formula; symmetry; case; theory; remark; result
gas-phase protolysis AlH(CH3CH(CH3)O)(CH3) + H2 → AlH2(CH3CH(CH3)O) + CH4; -; -; transition-state theory with Eckart tunneling on ωB97M-V//ωB97X-D3(BJ); this method missed its lab check on rates; "base-10 logarithm of the high-pressure-limit probability of reaction per collision at 100 °C -21.5; base-10 logarithm of the high-pressure-limit probability of reaction per collision at 200 °C -17.8; base-10 logarithm of the high-pressure-limit probability of reaction per collision at 300 °C -15.3; base-10 logarithm of the high-pressure-limit probability of reaction per collision at 400 °C -13.5"
monoclinic Ga2O3; -; Hf substitutional on Ga adjacent to a Be substitutional on Ga, charge +1, spin 1/2, on the Ga site with 4 O at a mean 1.84 Å and the Ga site with 6 O at a mean 2.00 Å, about C1 symmetry, nucleus: Ga with 6 O at 1.92 to 2.11 Å, 2.11 Å from the atom with the most spin; DD-PBE0 on HSE06 geometries; the isotropic part lacks core polarization; "⁶⁹Ga isotropic hyperfine coupling -45.3 MHz; anisotropic part (A∥ − a_iso)/2 of the ⁶⁹Ga hyperfine interaction -0.81 MHz"
parallel heterobilayer of MgBr2 on GaSe with AbbA CaB stacking; -; stacking notation starts at the bottom, capitals mark anions, common in-plane lattice imposed on the layers; r2SCAN+rVV10; not checked against measurements; "E_VBM − E_vac (top-side vacuum, k at 0.21 of Γ→K) -5.891 eV; layer 1 character of the valence-band maximum (bottom layer = 1) 97 %; layer 2 character of the valence-band maximum (bottom layer = 1) 3 %; conduction band minimum at Γ relative to the top vacuum level -3.538 eV; contribution of layer 1 from the bottom to the conduction band minimum 98 %; contribution of layer 2 from the bottom to the conduction band minimum 2 %"
mixed H/F-terminated Ge(100)-(2×1), made from the one-H-per-dimer-atom surface by replacing 1.6 H per nm² with F; -; removal of one surface atom as GeF(g), 1.28 nm² slab cell; rev-vdW-DF2//r2SCAN+rVV10; "not checked against measurements; an upper bound"; removal energy at the easiest site found, with any ligands taken from the surface 4.25 eV
V_O–S complex near the a-SiO2/a-InGaZnO4 interface; -; 0.8 Å into the a-InGaZnO4 from interface 1; DFT (r2SCAN); "one site in one model; a metastable level in HSE06; the glass itself may hold the carrier; includes a wider rearrangement of the stack; the same calculation in HSE06 missed its lab check"; "(+3/+2) charge transition level above the a-InGaZnO4 VBM 0.74 eV; (+2/+1) charge transition level above the a-InGaZnO4 VBM 1.13 eV"
protolytic elimination of HF from RuF5 + CH3CH2OH to form Ru(CH3CH2O)F4 in the gas phase; -; -; transition-state theory with Eckart tunneling on ωB97M-V//ωB97X-D3(BJ); "this method missed its lab check on rates; in ωB97M-V at 300 °C it's limited by collisions, so only an upper bound; overstated, as the saddle lies below the reactants"; "log10 rate constant (cm3 molecule-1 s-1, 100 °C, high-P limit) -9.4; log10 rate constant (cm3 molecule-1 s-1, 200 °C, high-P limit) -9.4; log10 rate constant (cm3 molecule-1 s-1, 300 °C, high-P limit) -9.4; log10 rate constant (cm3 molecule-1 s-1, 400 °C, high-P limit) -9.3"
amorphous ternary oxide containing indium and gallium in a mole ratio of 1 to 2; -; "O atom (bonded to 1 In and 2 Ga; 3.88 Å from the defect) at interstitial H (charge -1; as a hydroxyl; nearest metals In at 2.5 Å, In at 2.5 Å, In at 2.5 Å, Ga at 2.9 Å and Ga at 3.1 Å)"; HSE06 on r2SCAN geometries; "such values missed their lab check; a learned potential made the glass; metals trap two of the electrons, and in HSE06 such forms are almost never as stable as charge +1; includes a lasting rearrangement of the glass"; C_Q(¹⁷O) 3.87 MHz
α-Al2O3; R-3c; Hf on Al's site next to Hf on Al's site, charge +1, spin 1/2, about D3 symmetry, nucleus: O with 4 Al at 1.81 to 1.98 Å, 4.49 Å from the atom with the most spin, mean of 6 alike; DD-PBE0 on HSE06 geometries; -; "¹⁷O A_iso -1.08 MHz; A_dip(¹⁷O) (A∥ = A_iso + 2A_dip) -0.25 MHz; electric quadrupole interaction constant eQV_zz/h of O-17 2.56 MHz; net unpaired spin inside the atomic Voronoi polyhedron 0.001 electrons"
amorphous In-Ga-Zn-O (In:Ga:Zn = 3:2:1); -; "O atom (neighbours Ga at 1.84 Å (which has 4 O), In at 2.11 Å (6 O), In at 2.14 Å (5 O); 2.73 Å from the defect) at an O vacancy (charge 0; the missing O was bonded to 1 In and 2 Ga; nearest metals In at 1.7 Å, Ga at 1.8 Å, Ga at 2.6 Å, Ga at 3.1 Å and In at 3.8 Å), broadened by 1 eV, energy scale aligned to the experimental peak of ZnO"; LAK with a full core hole on r2SCAN geometries; "such values missed their lab check; a learned potential made the glass"; "O K-edge absorption onset at a cross section of 0.25 Mb 531.69 eV; spectral centroid E_c of the oxygen K-edge absorption in the range 528 to 548 eV 538.43 eV; energy position of peak 1 of 5 in the O K-edge X-ray absorption near-edge structure 533.4 eV; E_peak (O K-edge XAS, 2nd of 5 peaks) 535.5 eV; O K-edge absorption peak energy (3rd of 5 peaks) 540.9 eV; photon energy of the 4th of 5 absorption maxima at the oxygen K edge 543.1 eV"
ClF3 on the bare Cu2O(111) surface; -; coverage 0.81 per nm², reacted: split into Cl (on Cu) and 3 × F (on Cu), 3 Cl-F bonds opened; r2SCAN+rVV10; "not checked against measurements; the gap nearly closes, so it's sensitive to the cell and method; distant slab atoms move, so it may depend on the cell's size; the surface is metastable, as it has a lower form"; adsorption energy of the reacted state relative to the gas-phase molecule (negative if exothermic) -8.56 eV
amorphous ternary oxide containing indium and gallium in a mole ratio of 1 to 5; -; "H atom (neighbours In at 1.80 Å (which has 4 O), In at 2.33 Å (5 O); nearest O at 2.49 and 2.53 Å) at an O vacancy holding one H (charge 0; as H on metal; the missing O was bonded to 1 In and 2 Ga; nearest metals Ga at 1.7 Å, In at 1.9 Å, Ga at 2.3 Å, Ga at 3.3 Å and In at 3.4 Å)"; HSE06 on r2SCAN geometries; "not checked against measurements; a learned potential made the glass; this form is never the stable one in HSE06"; "¹H isotropic hyperfine parameter a 261 MHz; smallest-magnitude principal value of the ¹H hyperfine tensor 258 MHz; ¹H HFCC (intermediate-magnitude principal component) 259 MHz; ¹H hyperfine coupling tensor principal component (largest in magnitude) 266 MHz"
monoclinic HfO2; P21/c; S substitutional on O adjacent to a Ba substitutional on Hf, charge state -2, at the O site coordinated by 3 Hf at 2.04–2.14 Å; DFT (r2SCAN); -; "O Bader charge averaged over 3 atoms located 2.4 Å from the center of the defect -1.32 e; Bader charge of one Hf atom 2.7 Å from the defect center 2.52 e; Bader charge of one Hf atom 2.8 Å from the defect center 2.52 e; O Bader charge averaged over 2 atoms located 2.9 Å from the center of the defect -1.29 e; O Bader charge averaged over 2 atoms located 3.5 Å from the center of the defect -1.35 e; Bader charge of one O atom 3.6 Å from the defect center -1.33 e"
MgO(111) (hydroxylated, initial bridging OH: 13.1 nm⁻², OH replaced by Br: 13.1 nm⁻²); -; reaction OH(surface) + HBr(g) → Br(surface) + H2O(g), 0.92 nm² slab cell; RPBE//r2SCAN+rVV10; "not checked against measurements; a rebuilt layer, which a real surface needn't reach"; "mean energy change of the reaction on going from zero to this coverage 0.18 eV; mean differential reaction energy over the coverage step from 9.8 per nm² to this coverage 0.16 eV"
hydroxylated anatase TiO2 (001) facet with 4.7 singly coordinated OH groups per nm²; -; O atom (bonded to H and C, and to Ti of the surface) of intact adsorbed EtOH, θ = 0.78 nm⁻²; PBEsol ΔSCF on r2SCAN+rVV10 geometries; "not checked against measurements; the real surface's full reconstruction is left out"; ΔE_B O 1s relative to gas-phase EtOH O bonded to H and C 0.34 eV
Si(100)-(2×1), with one H on each dimer atom; -; "band of the bend of SiH bonded to three Si (the lower in wavenumber of 2 such; 7 modes per cell) at the reacting site after the step Si-H* + Ir(acac)3 → Si-Ir(acac)2* + Hacac, 1.2 nm² cell"; r2SCAN+rVV10; "not checked against measurements; the product may have lower forms"; out-of-plane IR intensity per cell 0.6 km/mol
gaseous CaBr2; -; name: calcium dibromide; binary-encounter-Bethe (BEB) theory on G0W0 levels//ωB97X-D3(BJ); not checked against measurements; "total ionisation cross section σ_ion for 100 eV electrons 11.4 Å²; total ionisation cross section σ_ion for 200 eV electrons 8.18 Å²; total ionisation cross section σ_ion for 500 eV electrons 4.45 Å²; total ionisation cross section σ_ion for 1000 eV electrons 2.62 Å²"